Computed values

According to r2SCAN with HSE06 band edges, Ce incorporated on the Ti sublattice in tetragonal O3PbTi (remark: a charge may not be stable; less sure for a partly filled d or f shell; the host's gap is unsure; not checked against measurements) has a trap level Et − Ev (+2/0) of 0.04 eV, a trap depth Ec − Et (+2/0) of 3.01 eV, a trap level Et − Ev (0/-1) of 2.22 eV and a trap depth Ec − Et (0/-1) of 0.84 eV.
At the r2SCAN molecular dynamics level, one impact of a neutral 50 eV Ar atom on reconstructed F-terminated amorphous SiO2 (impinging along the normal, aimed 0.1 Å from the highest Si, with the line 0.89 Å from an F atom 0.8 Å over the top and 0.10 Å from an Si atom 0.4 Å under the top, surface at 0 K, depths below the host's highest atom (above it negative)) (remark: one trajectory, not a mean; a learned potential made the glass) shows a distance from the impinging particle to its closest neighbor after 25.6 fs of simulation time of 1.54 Å, a distance from the impinging particle to its closest neighbor after 38.6 fs of simulation time of 2.16 Å, a distance from the impinging particle to its closest neighbor after 51.2 fs of simulation time of 2.77 Å, a distance from the impinging particle to its closest neighbor after 62.7 fs of simulation time of 3.34 Å and a distance from the impinging particle to its closest neighbor after 74.7 fs of simulation time of 3.88 Å.
At the PBEsol on HSE06 geometries level, Cd on Si's site in 4H-SiC (P63mc) (4H polytype, charge -1, spin 1/2, on the hexagonal site of Si, about C1 symmetry, nucleus: C with 3 Si at 1.81 to 1.84 Å and 1 Cd at 2.15 Å, 3.5 Å from the atom with the most spin) shows an A_iso(¹³C) of 11.6 MHz, a ¹³C anisotropic hyperfine parameter b (A∥ = a + 2b) of 16.6 MHz and a site spin magnetisation (Voronoi-cell integration) of 0.169 electrons.
According to RPBE, tungsten at the (001) twist boundary (Σ5) of fcc rhodium (solute coverage of 1.38 nm⁻²) (remark: the same calculation in r2SCAN missed its lab check) has an energy change on moving the solute from its most stable bulk Rh site to the most stable segregation site (negative if bound) of -0.16 eV.
At the rev-vdW-DF2 level, the reaction Ni(CH3CH(CH2)CH3)(tmeda)Cl* → Ni(CH3C(CH2)CH3)(tmeda)Cl* + H* on Al-terminated Ni2Al3(10-11) (tmeda: tetramethylethylenediamine) (remark: this method puts whole depositions too far uphill; a pose with a barely broken bond is lower) shows a reaction energy for separately adsorbed reactants and products of -0.12 eV.
According to rev-vdW-DF2//r2SCAN+rVV10, NO on the bare In0.5Ga0.5As(110) surface (undissociated, 0.69 molecules/nm²) (remark: the same calculation in r2SCAN+rVV10 missed its lab check; the alloy is an ordered stand-in; a bond of the surface opens) has an adsorption energy, defined as E(adsorbate/surface) − E(surface) − E(free adsorbate) of -0.50 eV.
At the r2SCAN on HSE06 geometries level, Ta incorporated on the Al sublattice in α-Al2O3 (charge 0, spin 1, about C3 symmetry, nucleus: O with 3 Al at 1.81 to 1.97 Å and 1 Ta at 2.05 Å, 2.05 Å from the atom with the most spin, mean of 3 alike) shows an eQV_zz/h at the ¹⁷O nucleus of 1.85 MHz and a site spin magnetisation (Voronoi-cell integration) of 0.101 electrons.
According to optB88-vdW//rev-vdW-DF2, CH3CH2I* → CH2CH2I* + H* on Mo(110) precovered with 1.7 C6H6/nm² (surface cell area 1.75 nm²) (remark: the same calculation in rev-vdW-DF2 missed its lab check on clean surfaces' barriers; the clean surface's value is doubtful; the saddle is mainly another motion than the bond's breaking; a reactant or product has no intact minimum; the clean surface's cell may differ in width; further bonds break past the saddle) has a ΔETS relative to the clean surface (gas-phase reference for both) of 0.00 eV.
At the G0W0@ωB97X-D3(BJ)//ωB97X-D3(BJ) level, gaseous GeHMeCl2 (name: dichloro(methyl)germane) shows an electron binding energy of occupied level 7, numbered downward from the highest with degenerate levels taken together of 18.1 eV.
At the HSE06 on r2SCAN geometries level, a Ga atom (bonded to 4 O; 2.62 Å from the defect) at an O vacancy with one H 2.1 Å away (charge -1; as H on metal; the missing O was bonded to 3 In; the metals nearest to the vacant site are In at 1.8 Å, In at 2.1 Å, In at 2.5 Å, In at 3.7 Å and In at 3.7 Å) in non-crystalline In–Ga–Zn oxide with [In]:[Ga]:[Zn] = 3:1:2 (remark: such values missed their lab check; a learned potential made the glass; the structure isn't a minimum in HSE06; it may ionize in a larger cell; metals trap two of the electrons, and in HSE06 such forms are almost never as stable as charge +1; the sign means little, as η is near 1) shows a NQCC C_Q for Ga-71 of -14.5 MHz.
According to DFT-HSE06, La on Hf's site next to W on Hf's site in HfZrO4 (Pc) (an ordered alloy, in its lowest form at each charge) (remark: not checked against measurements) has a charge-state +1 relaxation volume, Fermi level pinned to the valence band edge of 9.9 Å3, a relaxation volume ΔV_rel of the +1 charge state, Fermi energy at the conduction band edge of 11.6 Å3, a biaxial strain coefficient of the formation energy ((001) plane, tensile strain positive) in charge state +1, Fermi energy at the valence-band maximum of -200 meV/% and a strain derivative of the defect formation energy under uniaxial tension along [100], charge state +1, Fermi level at the VBM of -90 meV/%.
At the optB88-vdW//rev-vdW-DF2 level, the elementary step Rh(CH2CHCH2)(CO)2* → Rh(CH2CHCH2)(CO)* + CO* on the Al/Rh termination of RhAl(110) in the presence of 15.8 preadsorbed Rh atoms/nm² (surface cell area 1.01 nm²) (remark: the same calculation in rev-vdW-DF2 missed its lab check on clean surfaces' barriers) shows a transition-state energy referenced to the vapor-phase reactant of -3.54 eV and a ΔETS relative to the clean surface (gas-phase reference for both) of -0.91 eV.
According to RPBE on r2SCAN geometries, Zr incorporated on the Ti sublattice in B2Ti (#191) (remark: not checked against measurements; may not be converged with the cell's size) has a solution energy of Zr relative to bulk Zr and bulk Ti of 0.62 eV.
At the transition-state theory on rev-vdW-DF2 with r2SCAN+rVV10's prefactor level, a lone Mn adatom on biaxially stretched single-layer WS2 (3% tensile strain) (remark: the same calculation in r2SCAN+rVV10 missed its lab check on barriers; a closer site of lower spin may have been missed; functionals disagree on its spin) shows a Γ_hop per path in the easiest direction at 25 °C of 5.3e+08 s⁻¹, a Γ_hop per path in the easiest direction at 100 °C of 3e+09 s⁻¹, a Γ_hop per path in the easiest direction at 250 °C of 2.2e+10 s⁻¹ and a Γ_hop per path in the easiest direction at 400 °C of 6.5e+10 s⁻¹.
At the DFT-HSE06 level, Pt incorporated on the Al sublattice in Al3N4Y (#8) (chemically ordered alloy, 2a site, 4 N neighbors, mean bond length 1.95 Å) shows a highest stable charge state of 3 e and a lowest stable charge state of -3 e.
According to binary-encounter-Bethe (BEB) theory on G0W0 levels//ωB97X-D3(BJ), gaseous Hhfac (name: hexafluoroacetylacetone (enol)) (remark: not checked against measurements) has an electron-impact ionization rate constant (Maxwellian EEDF, Te = 2 eV) of 1.1e-16 m³/s, an electron-impact ionization rate constant (Maxwellian EEDF, Te = 3 eV) of 1.2e-15 m³/s, an electron-impact ionization rate constant (Maxwellian EEDF, Te = 5 eV) of 1.1e-14 m³/s and an electron-impact ionization rate constant (Maxwellian EEDF, Te = 10 eV) of 7.9e-14 m³/s.
According to harmonic transition-state theory on RPBE//rev-vdW-DF2, the reaction Ru(CH3)Cp(CO)2* → Ru(CH3)Cp(CO)* + CO* on Ru(0001) precovered with 10.1 O per nm² (surface cell area 1.59 nm²) (remark: may be too fast, as any rise to the separated fragments isn't counted) has a log10(sr) at 300 °C, with sr the reactive sticking coefficient without blocking by the layer of -21.9.
According to transition-state theory on rev-vdW-DF2//r2SCAN+rVV10, the ligand transfer F* + BI3 → I* + BFI2, which hands I to a top Zn atom (originally bonded to 4 F and 1 O) on fluorine-passivated wurtzite ZnO(10-10) with 11.9 fluorine atoms per nm² (1.34 nm² surface cell) (remark: r2SCAN+rVV10 missed its lab check on barriers; a higher saddle may lie on the way; the products lie above the transition state; the surface is metastable, as it has a lower form) has a lg(k/s⁻¹) at 150 °C, reactant already adsorbed of 10.9, a lg(k/s⁻¹) at 250 °C, reactant already adsorbed of 11.3 and a lg(k/s⁻¹) at 350 °C, reactant already adsorbed of 11.6.
At the DFT-r2SCAN level, HfN (#225) (sheared along [11-2] on (111), cell otherwise free to relax) shows a strain perpendicular to the slip plane at a shear strain of 21% of 4.1 % and a strain perpendicular to the slip plane at a shear strain of 24.5% of 5.4 %.
At the HSE06 on r2SCAN geometries level, an In atom (neighbours O at 2.10, 2.11, 2.17, 2.43, 2.44 and 2.55 Å; H at 1.96 Å; nearest metal Ga at 3.20 Å; 1.96 Å from the defect) at interstitial H (charge -1; as H on metal; nearest metals In at 2.0 Å, In at 2.0 Å, Ga at 3.0 Å, Ga at 3.2 Å and In at 3.5 Å) in amorphous In-Ga-O with In:Ga = 2:1 (remark: such values missed their lab check, which had only other elements; a learned potential made the glass; usually not the lowest form at this charge; includes a lasting rearrangement of the glass; the sign means little, as η is near 1) shows a quadrupole coupling constant C_Q of ¹¹⁵In of -237 MHz and a quadrupolar asymmetry of 0.89.
According to r2SCAN+rVV10//rev-vdW-DF2, HCl adsorbed on Si-terminated NiSi2(111) precovered with 10.4 Si per nm² (1.15 nm² cell) (remark: the same calculation in rev-vdW-DF2 missed its lab check on clean surfaces) has an energy of adsorption (negative = exothermic) of -0.42 eV and a change in adsorption energy relative to the clean surface (positive = weaker binding) of -0.23 eV.
At the binary-encounter-Bethe (BEB) theory on G0W0 levels//ωB97X-D3(BJ) level, gaseous ZnMe(NCO) (name: (isocyanato)(methyl)zinc) (remark: not checked against measurements) shows a total ionisation cross section σ_ion for 100 eV electrons of 10.6 Å², a total ionisation cross section σ_ion for 200 eV electrons of 9.17 Å², a total ionisation cross section σ_ion for 500 eV electrons of 5.94 Å² and a total ionisation cross section σ_ion for 1000 eV electrons of 3.79 Å².
According to PBE0-D3(BJ)//ωB97X-D3(BJ), the reactant complex of the gas-phase abstraction Ir(MeCp)(chd) + Cl → Ir(cyclo[CH2CHCHCHCHCH])(MeCp) + HCl (doublet; chd: 1,3-cyclohexadiene) (remark: not checked against measurements) has an enthalpy change from the free reactants at 298 K of -158.1 kJ/mol.
At the G0W0@ωB97X-D3(BJ)//ωB97X-D3(BJ) level, gaseous Sn(SH)3 (name: tris(sulfanyl)tin) (remark: not checked against measurements) shows an electron binding energy of occupied level 7, numbered downward from the highest with degenerate levels taken together of 11.5 eV, an electron binding energy of occupied level 8, numbered downward from the highest with degenerate levels taken together of 13.3 eV, an electron binding energy of occupied level 9, numbered downward from the highest with degenerate levels taken together of 13.6 eV, an electron binding energy of occupied level 10, numbered downward from the highest with degenerate levels taken together of 14.2 eV, an electron binding energy of occupied level 11, numbered downward from the highest with degenerate levels taken together of 15.7 eV and an electron binding energy of occupied level 12, numbered downward from the highest with degenerate levels taken together of 16.0 eV.